Computed values

Formula & Space group & Case & Theory & Result \\
\hline
rhombohedral Ga$_5$In$_3$P$_2$As$_6$ & R3m, rhombohedral & +1.2% shear strain between [1-100] and [0001] & HSE06 & calculated smallest direct gap 0.647 eV; E$_{strained}$ − E$_{unstrained}$ 0.382 meV per atom; stress in shear 0.419 GPa \\
rhombohedral Cd$_3$Mg$_2$S$_5$ & R$\bar{3}$m, rhombohedral & -2% biaxial strain in the (10-10) plane & SCAN0 & calculated band gap E$_g$ 3.03 eV \\